First-principles data

| crystal | case | theory | remark | TS bond length of the new H-O bond [angstrom] | TS bond length of the new O-Zn bond [angstrom] | saddle-point distance R(H···O) of the bond broken in the reaction [angstrom] | lower bound on the magnitude of the TS imaginary frequency [cm^-1] |
|---|---|---|---|---|---|---|---|
| bare amorphous InGaZnO4 | reaction H2O → OH* + H* (dissociative adsorption), 1.16 nm² cell | r²SCAN+rVV10 | one patch of a glass that a learned potential made | 1.16 | 1.94 | 1.29 | 325 |